DFT results

Task: estimate the DFT (PBEsol) result for Al$_2$Mn$_3$Si [Cmmm].
Answer: formation energy -0.31 eV per atom

Task: estimate the SCAN result for RbLaSe2 [R-3m].
Answer: hole mass (harmonic mean over directions) 0.666 m_e

Q: What does DFT (PBEsol) give for Al$_4$Cu$_2$Co [C2/m] (+3% (001) biaxial strain)?
A: The density of states within about 0.2 eV of the Fermi level is 0.532 states/eV per atom, the energy relative to the unstrained cell is 10.20 meV/atom and the mean in-plane stress, positive in tension is 2.919 GPa.

Task: estimate the rev-vdW-DF2 result for C$_4$Br$_2$F$_6$Te [C2/c] (P = 1.5 GPa).
Answer: hole mass (harmonic mean over directions) 1.731 m_e

Q: What does r2SCAN meta-GGA give for Y2Mn3OsSi4 [P-4m2]?
A: The lowest optical phonon at the zone centre (negative if imaginary) is 106.2 cm⁻¹.

Task: estimate the r2SCAN meta-GGA result for B$_6$As$_5$Sb [Pm] (-1% (100) biaxial strain).
Answer: volume 14.2 Å³ per atom

Task: estimate the r2SCAN meta-GGA result for Sn$_3$GeO$_8$ [C222] (remark: doubtful).
Answer: hole mass (harmonic mean over directions) 2.933 m_e

Task: estimate the r2SCAN meta-GGA result for Ca$_2$AsI [P3m1] (+3.38% [0001]/[1$\bar{1}$00] shear strain).
Answer: energy relative to the unstrained cell -0.025 meV/atom and shear stress -0.006 GPa

Q: What does MACE-MPA-0 (machine-learned potential) give for InCoSc$_3$ [P6$_3$/mmc]?
A: The volume is 20.9 Å³ per atom.

Q: What does TM give for IrCo2Cu2Al5 [C2/m]?
A: The density of states within about 0.2 eV of the Fermi level is 0.480 states/eV per atom.

Task: estimate the B3LYP result for ScAgS$_2$ [P3m1] (remark: without LO-TO splitting).
Answer: highest zone-center phonon frequency 342 cm⁻¹

Task: estimate the DFT (PBEsol) result for PdPt$_2$IrSi$_4$ [Pm] (-1.6% [001] uniaxial strain).
Answer: lattice constant a 5.498 Å, lattice constant b 3.593 Å, lattice constant c 5.877 Å, density 11.46 g/cm³, mean distance to the nearest neighbour 2.407 Å and shortest distance from Ir to its first shell of neighbours 2.397 Å

Task: estimate the PET-OMat-S (machine-learned potential) result for Si$_2$CO$_6$ [C2] (+1% (001) biaxial strain).
Answer: volume 10.8 Å³ per atom

Q: What does DFT-LDA give for Sc$_6$AsN$_5$ [P31m] (remark: doubtful: it relaxed to a cell whose proportions differ from the given one's by over 8%)?
A: The formation energy is -2.03 eV per atom.

Q: What does PET-OMat-S (machine-learned potential) give for MnTiSb2 [P-3m1]?
A: The formation energy is -0.24 eV per atom.

Task: estimate the r²SCAN+D3(BJ) result for CaS$_2$C$_2$O$_6$F$_6$ [R$\bar{3}$] (-1.2% (0001) biaxial strain) (remark: doubtful: the pseudopotential, basis or grid may have caused an error).
Answer: volume 14.3 Å³ per atom

Task: estimate the MACE-MPA-0 (machine-learned potential) result for Pb$_2$CaSrS$_4$ [Imma].
Answer: shear modulus (Hill average) 30.73 GPa, Young's modulus (Hill average) 76.75 GPa, Poisson's ratio (Hill average) 0.249, longitudinal speed of sound in a polycrystal 4.184 km/s, transverse speed of sound in a polycrystal 2.420 km/s and elastic Debye temperature 268.2 K

Task: estimate the HSE06 hybrid DFT result for Sn$_2$CdMgPb$_2$Se$_6$ [C2].
Answer: calculated smallest direct gap 0.926 eV

Task: estimate the MACE-MPA-0 (machine-learned potential) result for Sc$_4$AsTe$_2$Se [I4/mmm].
Answer: shear modulus (Hill average) 34.47 GPa, Young's modulus (Hill average) 87.95 GPa, elastic constant C11 163.5 GPa, elastic constant C12 21.66 GPa, elastic constant C13 28.16 GPa and elastic constant C33 112.6 GPa

Task: estimate the HSE06 hybrid DFT result for C$_{10}$H$_{14}$N$_4$NiO$_{10}$ [P$\bar{1}$] (P = 6 GPa).
Answer: largest spin moment on one atom 1.741 μB

Q: What does PET-OMAD-S (machine-learned potential) give for Ti2BiSb3 [Fmm2]?
A: The shear modulus (Hill average) is 47.29 GPa, the Young's modulus (Hill average) is 121.2 GPa, the Poisson's ratio (Hill average) is 0.281, the longitudinal speed of sound in a polycrystal is 4.260 km/s, the transverse speed of sound in a polycrystal is 2.350 km/s and the elastic Debye temperature is 279.7 K.

Q: What does DFT (PBEsol) give for RuNb$_7$ [Im$\bar{3}$m] (+4.5% [001] uniaxial strain)?
A: The calculated band gap is 0.00 eV.

Task: estimate the r²SCAN+rVV10 result for C$_4$H$_4$N$_6$S$_2$ [C2/c] (P = 8 GPa).
Answer: hole mass (harmonic mean over directions) 1.823 m_e

Task: estimate the rMS-RPBEl result for Pb$_3$CdS$_3$Se [R3m] (remark: doubtful: it includes the strain energy of another functional's geometry).
Answer: formation energy -0.41 eV per atom